DFT results

Compound & Symmetry & Case & Functional & Remark & Result \\
\hline
GaSn$_{15}$Si$_{12}$Ge$_{20}$ & P1 & - & HSE06 & - & electronic DOS in a window of about ±0.4 eV centered on the Fermi energy 0.083 states/eV per atom \\
Ba$_{2}$Al & I4/mmm & neutral Al vacancy (V$_{\mathrm{Al}}$), 27-atom cell & WC+SOC & - & electronic DOS in a window of about ±0.4 eV centered on the Fermi energy 1.012 states/eV per atom \\
Ca$_{6}$Sc$_{2}$Cu$_{5}$Au$_{3}$ & I4mm & - & PBEsol & - & electronic DOS in a window of about ±0.4 eV centered on the Fermi energy 0.674 states/eV per atom; E$_{mix}$ (ref. Ca$_{3}$ScAu$_{4}$ and Ca$_{3}$ScCu$_{4}$, both P4/mmm) -1.874 meV/atom \\
Pd$_{8}$Au$_{2}$Te & C2/m & - & HSE12s & - & electronic DOS in a window of about ±0.4 eV centered on the Fermi energy 0.448 states/eV per atom \\
Sr$_{2}$Ca$_{2}$La$_{4}$In$_{7}$Sn & Cm & close pair & r²SCAN & - & electronic DOS in a window of about ±0.4 eV centered on the Fermi energy 0.598 states/eV per atom; E$_{int}$ of the pair (< 0 for attraction) 0.066 eV \\
Ba4RhO6 & I4/mmm & neutral O vacancy (next to 6 Ba), 33-atom cell & HSEsol & doubtful: the run may have ended in a false, metastable or unconverged electronic or spin state & electronic DOS in a window of about ±0.4 eV centered on the Fermi energy 0.228 states/eV per atom \\
RuPt & P4/nmm & Ni at the Pt position (Ni$_{\mathrm{Pt}}$), 1 in 16 & HSE06 & - & electronic DOS in a window of about ±0.4 eV centered on the Fermi energy 0.658 states/eV per atom \\
TaCo$_{4}$Ag & F$\bar{4}$3m & - & LDA & - & electronic DOS in a window of about ±0.4 eV centered on the Fermi energy 1.448 states/eV per atom; spin polarisation of the electronic states near the Fermi level -28.12 %; max. atomic spin moment m$_{s}$ 0.421 Bohr magnetons \\
Pt$_{3}$AuZn$_{4}$ & P4/mmm & - & r²SCAN & - & electronic DOS in a window of about ±0.4 eV centered on the Fermi energy 0.232 states/eV per atom \\
Co2Pd3Ni3 & Cm & neutral Pd vacancy (next to 2 Co, 6 Ni and 4 Pd), 24-atom cell & PBEsol & - & electronic DOS in a window of about ±0.4 eV centered on the Fermi energy 1.264 states/eV per atom; spin polarisation of the electronic states near the Fermi level -63.11 %; net spin magnetisation per cell 19.55 Bohr magnetons; max. atomic spin moment m$_{s}$ 1.909 Bohr magnetons \\
HfTe2Cl2 & C2/m & - & r2SCAN+D3(BJ) & - & electronic DOS in a window of about ±0.4 eV centered on the Fermi energy 0.171 states/eV per atom \\
HfRh$_{2}$Ag & P4/mmm & - & HISS & - & electronic DOS in a window of about ±0.4 eV centered on the Fermi energy 0.484 states/eV per atom \\
MgCoNi$_{2}$N & P4/mmm & neutral N vacancy (V$_{\mathrm{N}}$), 30-atom cell & r²SCAN & - & electronic DOS in a window of about ±0.4 eV centered on the Fermi energy 0.470 states/eV per atom; spin polarisation of the electronic states near the Fermi level -41.79 %; net spin magnetisation per cell 10.85 Bohr magnetons; max. atomic spin moment m$_{s}$ 1.643 Bohr magnetons \\
Nb$_{2}$Mo$_{2}$S$_{7}$Se & P3m1 & Cl at the S position (Cl$_{\mathrm{S}}$) (site 1 of 7), 1 in 21 & HSE06+D3(BJ) & - & electronic DOS in a window of about ±0.4 eV centered on the Fermi energy 0.265 states/eV per atom \\
In$_{7}$N$_{2}$P$_{2}$Sb$_{3}$ & R3m & neutral In vacancy (V$_{\mathrm{In}}$) (site 5 of 7), 42-atom cell & r2SCAN+SOC & - & electronic DOS in a window of about ±0.4 eV centered on the Fermi energy 0.242 states/eV per atom \\
HfTiSi & Pnma & - & HSE06 & - & electronic DOS in a window of about ±0.4 eV centered on the Fermi energy 0.594 states/eV per atom \\
Ti$_{2}$Mn$_{2}$IrCoGe$_{2}$ & P$\bar{4}$m2 & Fe at the Co position (Fe$_{\mathrm{Co}}$), 1 in 4 & r2SCAN+rVV10 & - & electronic DOS in a window of about ±0.4 eV centered on the Fermi energy 0.474 states/eV per atom \\
Ba$_{2}$MgAl$_{7}$ & P$\bar{4}$m2 & neutral Ba vacancy (V$_{\mathrm{Ba}}$), 30-atom cell & r2SCAN-L & - & electronic DOS in a window of about ±0.4 eV centered on the Fermi energy 0.352 states/eV per atom \\
Ga$_{5}$NAs$_{4}$ & Imm2 & - & r2SCAN+SOC & - & electronic DOS in a window of about ±0.4 eV centered on the Fermi energy 0.021 states/eV per atom \\
BaMg$_{4}$Ge$_{3}$ & P4/mmm & neutral Ge vacancy (V$_{\mathrm{Ge}}$) (8-fold site), 32-atom cell & r²SCAN & - & electronic DOS in a window of about ±0.4 eV centered on the Fermi energy 0.215 states/eV per atom \\
Ta$_{2}$W$_{2}$MoN$_{5}$ & P$\bar{6}$m2 & Zr at the Ta position (Zr$_{\mathrm{Ta}}$), 1 in 8 & PBEsol & doubtful: the cells may differ in a second way, such as a distortion that only some of them made, so their differences needn't come from the stated change & electronic DOS in a window of about ±0.4 eV centered on the Fermi energy 0.316 states/eV per atom \\
CaMg$_{2}$Zn$_{9}$ & C2/m & neutral antisite Ca on the Mg sublattice (Ca$_{\mathrm{Mg}}$), 36-atom cell & r²SCAN & - & electronic DOS in a window of about ±0.4 eV centered on the Fermi energy 0.279 states/eV per atom \\
α-RhBi$_{2}$ & - & - & mBEEF & - & electronic DOS in a window of about ±0.4 eV centered on the Fermi energy 0.325 states/eV per atom \\
Ba2CuN2 & I4/mmm & neutral O interstitial, 25-atom cell & HSE06 & - & electronic DOS in a window of about ±0.4 eV centered on the Fermi energy 0.471 states/eV per atom \\
Sc$_{6}$P$_{2}$S$_{3}$O & P$\bar{1}$ & Sb at the P position (Sb$_{\mathrm{P}}$), 1 in 6 & r2SCAN+SOC & doubtful: the average over energy may be far from the value at the Fermi level itself, and can even change the other way & electronic DOS in a window of about ±0.4 eV centered on the Fermi energy 0.397 states/eV per atom \\
CaPtAl$_{4}$ & P2$_{1}$/m & Zn at the Al position (Zn$_{\mathrm{Al}}$) (4-fold site), 1 in 16 & r2SCAN+SOC & - & electronic DOS in a window of about ±0.4 eV centered on the Fermi energy 0.309 states/eV per atom \\
La$_{2}$Ni & C2/m & neutral Ni vacancy (V$_{\mathrm{Ni}}$), 30-atom cell & HSE06 & - & electronic DOS in a window of about ±0.4 eV centered on the Fermi energy 0.949 states/eV per atom \\
YSi2 & P6/mmm & - & HSE12+SOC & - & electronic DOS in a window of about ±0.4 eV centered on the Fermi energy 0.450 states/eV per atom \\
RuCoGaGe & F$\bar{4}$3m & - & PBEsol & - & electronic DOS in a window of about ±0.4 eV centered on the Fermi energy 0.478 states/eV per atom \\
ScNi4Cu & F-43m & neutral Sc vacancy, 24-atom cell & LDA & - & electronic DOS in a window of about ±0.4 eV centered on the Fermi energy 1.055 states/eV per atom \\
Sr2CaZn3Sn4 & P-4m2 & neutral Sr vacancy, 30-atom cell & AM05 & - & electronic DOS in a window of about ±0.4 eV centered on the Fermi energy 0.367 states/eV per atom \\
Heusler Co$_{2}$FeSi & - & As at the Fe position (As$_{\mathrm{Fe}}$), 1 in 8 & BEEF-vdW & - & electronic DOS in a window of about ±0.4 eV centered on the Fermi energy 1.099 states/eV per atom; spin polarisation of the electronic states near the Fermi level -68.27 %; net spin magnetisation per cell 40.49 Bohr magnetons; max. atomic spin moment m$_{s}$ 2.816 Bohr magnetons \\